We ran rev-vdW-DF2 on adsorbed Si atom on Si-precovered Mo(110), precoverage 16.9 × 10¹⁴ cm⁻² (in-plane cell area 1.12 nm²) and found that its net atoms-in-molecules (AIM) charge of the adsorbate is 0.27 e, its ΔΦ (after minus before adsorption) is 0.03 eV and its wavenumber of the stiffest harmonic adsorbate mode is 284 cm^-1.
When an Al-site vacancy in TiAl2 (Cmmm, orthorhombic) (Wyckoff multiplicity 2, site symmetry mmm, lowest such form found, a < b) is calculated with PBEsol + dilute-defect thermodynamics with r2SCAN vibrations (remark: the same calculation in r2SCAN missed its lab check on diffusion in compounds), the log10 ceq (per lattice site) at 400 °C, stoichiometric composition is -13.2, the log10 of the equilibrium defect site fraction (per lattice site) at 400 °C, 0.2 at.% Al excess is -15.0 and the log10 of the equilibrium defect site fraction (per lattice site) at 400 °C, 0.2 at.% Ti excess is -11.4.
When Mo(CO)6 adsorbed on bare Ge(100), with buckled dimers (p(2×2)) (coverage 0.78 per nm², intact) is calculated with rev-vdW-DF2//r2SCAN+rVV10 (remark: the same calculation in r2SCAN+rVV10 missed its lab check; at best metastable, as a reacted form is lower in r2SCAN+rVV10), the binding energy to the surface (negative if bound) is -0.39 eV.
When Ir (Fm-3m) (in uniaxial strain normal to (100), lateral lattice held) is calculated with r2SCAN (remark: past the first instability in r2SCAN), the minimum phonon frequency over q-points commensurate with a small supercell at a tensile strain of 12% (excluding acoustic modes at Γ, imaginary given as negative) is -0.64 THz and the minimum phonon frequency over q-points commensurate with a small supercell at a tensile strain of 18% (excluding acoustic modes at Γ, imaginary given as negative) is -3.03 THz.
We ran ωB97M-V//r2SCAN+rVV10 on octafluorocyclobutane adsorbed on bare MgO(100) (coverage 0.71 per nm², intact) (remark: not checked against measurements) and found that its binding energy to the surface (negative if bound) is -0.56 eV.
When a substitutional Ti impurity in cubic diamond (C) (charge -1, spin 1/2, about D2d symmetry, nucleus: C with 4 C at 1.53 to 1.55 Å, 4.37 Å from the atom with the most spin, mean of 8 alike) is calculated with r2SCAN on HSE06 geometries, the Voronoi spin population of the atom is 0.001 electrons.
When an added Mg atom in a-WN (relaxed from the largest voids, site-averaged) is calculated with r2SCAN (remark: a learned potential made the glass), the atoms-in-molecules (AIM) charge on Mg at the saddle of the easiest diffusion jump is 1.71 e, the Bader atomic volume of Mg at the saddle point of the lowest-barrier jump is 5.0 Å³, the magnetic moment on Mg at the transition state for the lowest-energy-barrier hop is 0.0 μ_B and the dNN(Mg) at the saddle point of the lowest-barrier hop is 1.96 Å.
When an O vacancy holding two H in amorphous Ga-Zn oxide (Ga:Zn = 1:1) (site average) is calculated with r2SCAN + transition-state theory (remark: a learned potential made the glass; not checked against measurements), the log10 of the per-second rate, lowest barrier, for 2 M–H → H2 at charge 0 and 100 °C is -4.0, the log10 of the per-second rate, lowest barrier, for 2 M–H → H2 at charge 0 and 250 °C is 1.1 and the log10 of the per-second rate, lowest barrier, for 2 M–H → H2 at charge 0 and 400 °C is 3.9.